Simulation summary

* reaction Sc(N(CH3)2)3* + H* → Sc(N(CH3)2)2* + HN(CH3)2* on Al/Sc-terminated Al3Sc(111) precovered with 10.3 H per nm², periodic surface cell of 2.03 square nanometres: harmonic transition-state theory on RPBE//rev-vdW-DF2 (remark: the surface itself rearranges; the barrier may be too low, as DFT didn't follow the whole path; DFT didn't follow the whole path; may be too fast, as any rise to the separated fragments isn't counted) log10 of the forward rate coefficient in s⁻¹ per surface site at 200 °C, for unit coverages of the reactants 2.9, log10 of the forward rate coefficient in s⁻¹ per surface site at 300 °C, for unit coverages of the reactants 4.7, log10 of the forward rate coefficient in s⁻¹ per surface site at 400 °C, for unit coverages of the reactants 6.0
* surface reaction Si2H6_ad → SiH3SiH2_ad + H_ad on Si-terminated Mo3Si(110) in the presence of 17.0 coadsorbed O per nm², periodic surface cell of 1.35 square nanometres: rev-vdW-DF2 (remark: this method missed its lab check on clean surfaces' barriers; the layer has a lower arrangement that the search missed; the barrier may be too high, as the path starts above the reactants' lowest state; the surface itself rearranges; counts from the reactant's rearranged layer; the top may be too high, as its layer is in a higher form than the reactant's; the search may have missed a lower arrangement of the layer; may include a further rebuilding of the surface; it binds differently on the clean surface) coverage-induced shift of the transition-state energy from its clean-surface value, both relative to the gas phase 5.07 eV
* interstitially incorporated Co in amorphous MgSiO3, in charge state +3, EF = (E_VBM + E_CBM)/2, averaged over the most favourable site per cell: r2SCAN+rVV10 on r2SCAN geometries (remark: not checked against measurements; a learned potential made the glass) solution energy with bulk cobalt as the reference state 3.76 eV, solution energy with a gas-phase Co atom as reference -1.13 eV
* monoclinic ZrO2 in No. 14, Nb substituting for Zr complexed with Sr substituting for Zr (NbZr–SrZr), most favourable atomic arrangement for each defect charge: r2SCAN (remark: the pair may not be bound; the supercell may bias an open shell's anisotropy; not checked against measurements) slope of defect formation energy vs. (001) biaxial tensile strain, charge state -3, Fermi level at VBM -336 meV/%, formation energy strain slope, uniaxial tension ∥ [100], q = -3, EF − E_VBM = 0 -195 meV/%
* amorphous Ga-Zn oxide (Ga:Zn = 1:2), Ga atom (bonded to 4 O at 1.82 to 1.86 Å) (the lower in coupling of 2 such), defect-free, quenched sample 3: r2SCAN (remark: such values missed their lab check; a learned potential made the glass) quadrupole interaction constant C_Q of the ⁷¹Ga nucleus -8.0 MHz, quadrupolar asymmetry 0.38
* F diffusion into the Co/Si-terminated CoSi2(110) surface, F areal density 1.2 nm⁻², initial state: most stable surface site, final state: most stable subsurface site no deeper than 2.15 Å: BEEF-vdW on rescaled rev-vdW-DF2 geometries (remark: not checked against measurements) overall classical barrier height (ZPE excluded) 4.34 eV
* indium zinc oxide (amorphous, 5 In per 1 Zn), O atom (neighbours In at 2.01 Å (which has 5 O), In at 2.02 Å (5 O), In at 2.11 Å (6 O)), lower-energy rearrangement of defect-free quenched sample 7, with a broadening of 1 eV, photon energies calibrated to the peak measured for ZnO: r2SCAN with a full core hole (remark: not checked against measurements; a learned potential made the glass) σ_peak (O K-edge absorption, 1st of 4 peaks) 0.84 Mb, O K-edge absorption cross section at the 2nd of 4 peaks 0.86 Mb, σ_peak (O K-edge XAS, peak 3 of 4) 0.67 Mb, O K-edge NEXAFS peak height (absolute cross section, 4th of 4 peaks) 0.34 Mb
* SiO2 on 4H-SiC(0001) and (000-1), Si atom (bonded to 3 C at 1.83 to 1.88 Å and 1 N at 1.90 Å; bonded to the added N; 1.0 Å into the 4H-SiC from the interface at the Si face (0001) of 4H-SiC) at a C dangling bond (backed by three Si, a C adatom over a second-layer C) with N in place of the C (charge +2; 0.1 Å into the 4H-SiC from the interface at the Si face (0001) of 4H-SiC) in a stack: r2SCAN ΔSCF on HSE06 geometries (remark: atoms' shifts narrowly missed their lab check; one small model of the interface; a final state kept from drawing electrons into an empty level; the frozen core made Si's shifts 12% too large in test molecules) shift in the silicon 2p core-electron binding energy from its mean inside the pristine 4H-SiC 2.13 eV
* interstitially incorporated Ir in amorphous TiSi2O6, EF = (E_VBM + E_CBM)/2: DD-PBE0 on r2SCAN geometries (remark: not checked against measurements; a learned potential made the glass) q of the most stable charge state 1 e
* Nb4N3 in No. 139, interstitial Os atom (Os_{i}): r2SCAN (remark: not checked against measurements) E_sol(Os) vs. bulk Os 6.29 eV
* clean (111) surface of germanium in its 2×2 adatom reconstruction, reaction PH2C(CH3)3(g) → PHC(CH3)3* + H* (dissociative adsorption; PHC(CH3)3 goes to the Ge rest atom and H to the Ge adatom) at an adatom and the nearest rest atom (bare Ge and bare Ge), 1.66 nm² simulation cell: r2SCAN+rVV10 (remark: not checked against measurements) E_ads before reaction (negative = bound) -0.82 eV, energy of reaction, from isolated reactants to product -1.06 eV
* Q³ α-cristobalite SiO2(101) surface (4.9 SiOH nm⁻²), band of the skeletal bend at CH bonded to two C and Ru (mixed with the bend of CH bonded to two C and Ru; skeletal bend at Ru bonded to five C and two O; the higher in wavenumber of 2 such; one mode per cell) at the reacting site before the step O-Ru(EtCp)* + N2H4 → O-Ru(NHNH2)* + EtCpH (earlier: Ru(EtCp)(dmpd) binds at O-H and loses dmpd as Hdmpd; dmpd = 2,4-dimethylpentadienyl), slab model with a cell area of 1.6 nm²: PBEsol (remark: not checked against measurements; another conformer than in r2SCAN+rVV10) IIR per cell (E ⊥ surface) 0.1 km/mol
* NbB2 in No. 191, Re substituting for Nb (ReNb): r2SCAN partial charge on rhenium from Bader analysis 0.48 e, μ(Re) 0 μ_B, relaxation volume -0.8 Å3, shortest rhenium-boron distance 2.26 angstrom
* monoclinic HfO2 in P21/c, Lu on Hf's site next to S on O's site, charge +3, at a 3-fold site of O, C1 symmetry, local vibrational mode: the highest of 2, mainly a stretch of O-S: RPBE at r2SCAN's lattice (remark: its lab check passed, but had no case like this) mode frequency (harmonic) 864 cm-1
* the reaction SiH3Cl* → SiH2Cl* + H* on Si-terminated NbSi2(10-12) precovered with 9.1 Cl per nm², 1.53 nm² cell: harmonic transition-state theory on optB88-vdW//rev-vdW-DF2 (remark: the same calculation in rev-vdW-DF2 missed its lab check on clean surfaces' barriers; the layer has a lower arrangement that the search missed; the surface itself rearranges; counts from the reactant's rearranged layer; the top may be too high, as its layer is in a higher form than the reactant's; the search may have missed a lower arrangement of the layer; may include a further rebuilding of the surface; the barrier may be far too high, as the top wasn't joined to the reactant; no saddle, as the path falls straight to the products) decadic logarithm of the reactive sticking coefficient at 300 °C in the absence of blocking by the layer -8.2
* distorted form of the adsorbate-free c-TaN(100) surface, surface Ta atom (bonded to 5 N, and to N of the adsorbate; 0.6 Å below the adsorbate-free surface's top heavy atom; one of 2 alike) beside intact adsorbed SiH(NMe2)3, areal coverage of 0.65 per square nanometer: r2SCAN ΔSCF on r2SCAN+rVV10 geometries (remark: its lab check passed, but had no case like this; the thin slab distorts; the surface is metastable, as it has a lower form; the slab is probably too thin, so it may be 0.4 eV off) XPS chemical shift of Ta 4f7/2 from the substrate component -0.22 eV, Ta 4f7/2 BE shift from the substrate line (initial-state part only) -0.34 eV, final-state contribution to the Ta 4f7/2 core-level shift relative to the substrate peak 0.12 eV